{"compound": "cesium yttrium copper phosphide Cs2YCuP2", "space_group": "P-4m2, no. 115", "method": "r2SCAN+rVV10", "ΔH_f [eV atom⁻¹]": -0.78}
{"compound": "As5 B4 Ga1(312)", "space_group": "I-4, no. 82", "method": "r²SCAN", "E_surf [J/m2]": 1.18}
{"compound": "Ba1 O1 Sr1 Te1", "space_group": "P4/nmm, no. 129", "method": "r²SCAN", "theoretical density [g/cm³]": 5.13, "energy relative to the most stable decomposition products [meV atom⁻¹]": 49, "cohesive energy per atom [eV atom⁻¹]": 4.73}
{"compound": "Ba3 Ge1 O5(211)", "space_group": "P4/ncc, no. 130", "method": "r²SCAN", "E_surf [J/m2]": 0.86}